When SiH₂I₂(ads) on (Co,Si)-terminated CoSi(100) with CH₂CHCH₂(ads) already present at 3.4 nm⁻² (in-plane cell area 1.17 nm²) is calculated with rev-vdW-DF2 (remark: the layer rearranges into a higher form than its reference, and a lower one may exist; it may split as it lands), the minimum bond length from adsorbed-species silicon to surface cobalt is 2.18 angstrom, the minimum bond length from adsorbed-species hydrogen to surface cobalt is 1.53 angstrom, the minimum bond length from adsorbed-species iodine to surface cobalt is 2.62 angstrom, the longest I-Si bond length in the adsorbate is 2.65 angstrom and the longest Si-H bond length in the adsorbate is 1.86 angstrom.
We ran rev-vdW-DF2 on SiH₂I on Si-terminated CoSi₂(111) with 0.7 iPr-DAD nm⁻² preadsorbed (1.49 nm² cell, iPr-dad: 1,4-diisopropyl-1,4-diazabutadiene) and found that its minimum bond length from adsorbed-species silicon to surface cobalt is 2.30 angstrom, its shortest Si(adsorbate)–Si(surface) bond length is 2.79 angstrom, its intra-adsorbate Si–H bond length is 1.50 angstrom and its intra-adsorbate Si–I bond length is 2.59 angstrom.